Nb2Ni (I4/mcm), +0.8% equibiaxial strain in (100) / LAK / N(E) within ~0.2 eV of EF: 1.046 states/eV per atom
La4P3Sb (Cmmm), in the unit cell of Y4P3Sb / r²SCAN / N(E) within ~0.2 eV of EF: 0.112 states/eV per atom